Calculated properties

hydrogenated amorphous silicon-carbon alloy (a-SiC:H) with 42 at.% H (model composition Si₄₀C₄₄H₆₀), reaction Si-Si + HCl → Si-Cl + H-Si of one molecule with one Si-Si bond, at the bond with the lowest-energy activated complex found / r2SCAN on r2SCAN+rVV10 geometries (remark: barely checked against measurements; the glass is a bond-switching model; probably about 0.2 eV too low, to judge by coupled cluster on molecules) / activation barrier (from the molecule's lowest state beside the bond): 0.59 eV